Computed values

Fe3GaTa2 (#194)
functional: r²SCAN
net magnetic moment: 0.0 μB/atom

Gd2HfO5 (#62)
functional: r²SCAN
net magnetic moment: 0.0 μB/atom

Li4IrTcO6 (C2)
functional: r²SCAN
net magnetic moment: 0.2 μB/atom

AgFe2Pt9 (#123)
functional: r²SCAN
net magnetic moment: 0.8 μB/atom